[EAM (force field)] tetragonal intermetallic Zr₂PdCu (space group #123), uniaxially strained by -1% along [110] (remark: doubtful: it relaxed to a cell whose proportions differ from the given one's by over 8%): volume = 18.0 Å³/atom